Simulation summary

| crystal | system | theory | min. Ti-Cu interatomic distance, d_min [Å] | Bader charge of the Ti solute [e] | extra boundary-normal displacement of the grains compared with the clean boundary (positive = expansion) [Å] |
|---|---|---|---|---|---|
| Ti at the Σ11 (113)[1-10] symmetric tilt grain boundary in fcc Cu | substituting for Cu, 3.14 solute atoms per nm² | r2SCAN | 2.55 | 1.40 | 0.11 |